First-principles data

Calculations on the V3Mo4 (100) surface in I4/mmm (slab thickness = 6.1 Å) with LDA yield an average DOS within approximately ±0.2 eV of the Fermi level of 1.238 states/eV per atom. Calculations on InBiO2 in R-3m with r2SCAN+D3(BJ)-ATM yield an average DOS within approximately ±0.2 eV of the Fermi level of 0.135 states/eV per atom. Calculations on the Pt4Pd5Ge4 (101) surface in I4/m (slab thickness = 11.1 Å) with PBEsol yield an average DOS within approximately ±0.2 eV of the Fermi level of 0.421 states/eV per atom. With r2SCAN, we obtain for the Ti3Ir (010) surface in Immm (slab thickness = 6.6 Å) an average DOS within approximately ±0.2 eV of the Fermi level of 1.437 states/eV per atom. With HSE06, we obtain for the (001) surface of YAuSi in Pnma (11.6 Å film) an average DOS within approximately ±0.2 eV of the Fermi level of 0.448 states/eV per atom. Calculations on a (11-20)-oriented film of BaGeAs (≈9 Å thick, As → Sb substitution at the outermost As sites) with PBEsol yield an average DOS within approximately ±0.2 eV of the Fermi level of 0.383 states/eV per atom. Calculations on the (110) surface of Ti4AlSb in C2/m (13.6 Å film) with PBEsol yield an average DOS within approximately ±0.2 eV of the Fermi level of 1.182 states/eV per atom. With PBEsol, we obtain for the SrY2Ni4Ga2 (010) surface in C2/m (slab thickness = 6.1 Å) an average DOS within approximately ±0.2 eV of the Fermi level of 0.822 states/eV per atom. With TM, we obtain for the ordered Hf0.5Zr0.5Ga (110) surface in I41md (slab thickness = 6.8 Å) an average DOS within approximately ±0.2 eV of the Fermi level of 0.848 states/eV per atom. With r2SCAN, we obtain for the Ru4Ni3 (001) surface in C2/m (slab thickness = 22.8 Å) an average DOS within approximately ±0.2 eV of the Fermi level of 1.091 states/eV per atom. With LDA, we obtain for a sheet of HfTaSe2Te2 in P2/m (1 layer) an average DOS within approximately ±0.2 eV of the Fermi level of 0.484 states/eV per atom. Calculations on the TaMo (100) surface in P4/nmm (slab thickness = 4.8 Å) with r2SCAN+SOC (remark: doubtful) yield an average DOS within approximately ±0.2 eV of the Fermi level of 1.092 states/eV per atom.